Q: What does HSE06 on r2SCAN geometries give for a Zn atom (bonded to 4 O; 2.38 Å from the defect) at interstitial H (charge -1; as a hydroxyl; nearest metals Zn at 2.4 Å, Ga at 2.4 Å, Zn at 2.6 Å, Ga at 2.9 Å and Zn at 3.2 Å) in amorphous indium gallium zinc oxide with an atomic ratio of In:Ga:Zn = 1:3:6 (remark: such values missed their lab check; a learned potential made the glass; it may ionize in a larger cell; metals trap two of the electrons, and in HSE06 such forms are almost never as stable as charge +1)?
A: The C_Q(⁶⁷Zn) is -11.2 MHz.

Task: estimate the LAK on r2SCAN geometries result for a Zn atom (bonded to 4 O; 1.82 Å from the defect) at an O vacancy (charge +2; the missing O was bonded to 1 In and 3 Zn; nearest metals Zn at 1.8 Å, Zn at 2.4 Å, Zn at 2.5 Å, Zn at 2.9 Å and In at 3.2 Å) in amorphous In-Ga-Zn oxide (In:Ga:Zn = 5:1:6) (remark: such values missed their lab check; a learned potential made the glass).
Answer: C_Q(⁶⁷Zn) 12.8 MHz

Task: estimate the LAK on r2SCAN geometries result for a Zn atom (bonded to 3 O; to 4 O without the defect; 2.18 Å from the defect) at an O vacancy holding two H (charge +2; as one H on metal and a hydroxyl; the missing O was bonded to 2 In, 1 Ga and 1 Zn; nearest metals Ga at 1.7 Å, Zn at 2.2 Å, In at 2.3 Å, In at 2.3 Å and In at 3.7 Å) in a-InGaZnO₄ (cooling rate 270 K/ps) (remark: such values missed their lab check; a learned potential made the glass).
Answer: C_Q(⁶⁷Zn) 47.6 MHz

Task: estimate the DFT (r2SCAN) result for a Zn atom (bonded to 4 O; 3.44 Å from the defect) at interstitial H (charge -1; as H on metal; nearest metals Zn at 1.6 Å, Zn at 1.7 Å, Zn at 2.7 Å, Zn at 2.7 Å and Zn at 2.8 Å) in amorphous InZnO_x (In/Zn = 1/5) (remark: such values missed their lab check; a learned potential made the glass; usually not the lowest form at this charge).
Answer: C_Q(⁶⁷Zn) 26.3 MHz and η (EFG) 0.48

Task: estimate the LAK on r2SCAN geometries result for a Zn atom (bonded to 4 O at 1.88 to 1.99 Å) in amorphous In-Ga-Zn oxide (In:Ga:Zn = 1:1:4) (defect-free, quenched sample 4) (remark: such values missed their lab check; a learned potential made the glass).
Answer: C_Q(⁶⁷Zn) 14.4 MHz

Q: What does HSE06 on r2SCAN geometries give for a Zn atom (bonded to 5 O; 3.01 Å from the defect) at interstitial H (charge -1; as H on metal; nearest metals Zn at 1.7 Å, Zn at 1.8 Å, Zn at 2.5 Å, Zn at 2.6 Å and Zn at 3.0 Å) in amorphous InZnO_x (In/Zn = 1/3) (remark: such values missed their lab check; a learned potential made the glass; usually not the lowest form at this charge; includes a lasting rearrangement of the glass)?
A: The C_Q(⁶⁷Zn) is 21.5 MHz.

Task: estimate the HSE06 on r2SCAN geometries result for a Zn atom (bonded to 4 O at 1.90 to 2.00 Å) in amorphous indium gallium zinc oxide with an atomic ratio of In:Ga:Zn = 4:2:3 (pristine, quenched model 1) (remark: such values missed their lab check; a learned potential made the glass).
Answer: C_Q(⁶⁷Zn) 26.2 MHz

Q: What does DFT (r2SCAN) give for a Zn atom (bonded to 4 O at 1.93 to 2.03 Å) in amorphous indium gallium zinc oxide with an atomic ratio of In:Ga:Zn = 1:1:2 (pristine, quenched model 1) (remark: such values missed their lab check; a learned potential made the glass)?
A: The C_Q(⁶⁷Zn) is 13.7 MHz and the η (EFG) is 0.59.

Task: estimate the DFT (r2SCAN) result for a Zn atom (bonded to 5 O at 1.96 to 2.26 Å) in amorphous Ga-Zn oxide (Ga:Zn = 5:1) (defect-free, quenched sample 1) (remark: such values missed their lab check; a learned potential made the glass).
Answer: C_Q(⁶⁷Zn) 15.7 MHz and η (EFG) 0.32

Q: What does LAK on r2SCAN geometries give for a Zn atom (with a share of the trapped electrons; neighbours O at 1.97, 1.99 and 2.43 Å; nearest metal Zn at 2.42 Å; 3.52 Å from the defect) at interstitial H (charge -1; as a hydroxyl; nearest metals Zn at 2.6 Å, In at 2.7 Å, In at 2.7 Å, In at 2.8 Å and Zn at 3.0 Å) in amorphous indium gallium zinc oxide with an atomic ratio of In:Ga:Zn = 2:1:2 (remark: such values missed their lab check; a learned potential made the glass; metals trap two of the electrons, and in HSE06 such forms are almost never as stable as charge +1; includes a lasting rearrangement of the glass; the sign means little, as η is near 1)?
A: The C_Q(⁶⁷Zn) is 32.4 MHz and the η (EFG) is 0.87.

Task: estimate the DFT (r2SCAN) result for a Zn atom (bonded to 4 O; 2.81 Å from the defect) at interstitial H (charge -1; as H on metal; nearest metals Zn at 1.9 Å, In at 1.9 Å, Ga at 2.6 Å, In at 2.8 Å and Zn at 2.8 Å) in amorphous In-Ga-Zn oxide (In:Ga:Zn = 1:3:2) (remark: such values missed their lab check; a learned potential made the glass; usually not the lowest form at this charge; includes a lasting rearrangement of the glass).
Answer: C_Q(⁶⁷Zn) -22.7 MHz and η (EFG) 0.84

Task: estimate the HSE06 on r2SCAN geometries result for a Zn atom (bonded to 4 O; 3.41 Å from the defect) at interstitial H (charge -1; as H on metal; nearest metals Zn at 1.5 Å, Ga at 2.1 Å, In at 3.3 Å, Zn at 3.4 Å and Ga at 3.5 Å) in amorphous indium gallium zinc oxide with an atomic ratio of In:Ga:Zn = 1:2:1 (remark: such values missed their lab check; a learned potential made the glass; usually not the lowest form at this charge; includes a lasting rearrangement of the glass).
Answer: C_Q(⁶⁷Zn) 28.5 MHz

Task: estimate the LAK on r2SCAN geometries result for a Zn atom (bonded to 4 O; 2.86 Å from the defect) at interstitial H (charge +1; as a hydroxyl; nearest metals Ga at 2.7 Å, In at 2.8 Å, In at 2.8 Å, In at 2.8 Å and Zn at 2.9 Å) in amorphous indium gallium zinc oxide with an atomic ratio of In:Ga:Zn = 3:1:2 (remark: such values missed their lab check; a learned potential made the glass; includes a lasting rearrangement of the glass).
Answer: C_Q(⁶⁷Zn) 42.0 MHz

Q: What does LAK on r2SCAN geometries give for a Zn atom (neighbours O at 1.81, 1.90 and 1.90 Å; nearest metal Zn at 2.92 Å; 2.35 Å from the defect) at an O vacancy (charge +2; the missing O was bonded to 1 Ga and 3 Zn; nearest metals Zn at 2.0 Å, Zn at 2.3 Å, Zn at 2.5 Å, Ga at 3.2 Å and Ga at 3.2 Å) in amorphous GaZnO_x (Ga/Zn = 1/1) (remark: such values missed their lab check; a learned potential made the glass; includes a lasting rearrangement of the glass)?
A: The C_Q(⁶⁷Zn) is 56.2 MHz and the η (EFG) is 0.45.

Q: What does DFT (r2SCAN) give for a Zn atom (bonded to 5 O; 2.59 Å from the defect) at interstitial H (charge -1; as a hydroxyl; nearest metals Ga at 2.4 Å, Zn at 2.6 Å, Ga at 2.6 Å, Ga at 2.6 Å and In at 2.9 Å) in amorphous indium gallium zinc oxide with an atomic ratio of In:Ga:Zn = 2:1:1 (remark: such values missed their lab check; a learned potential made the glass; the structure isn't a minimum in HSE06; metals trap two of the electrons, and in HSE06 such forms are almost never as stable as charge +1; includes a lasting rearrangement of the glass)?
A: The C_Q(⁶⁷Zn) is -25.5 MHz and the η (EFG) is 0.63.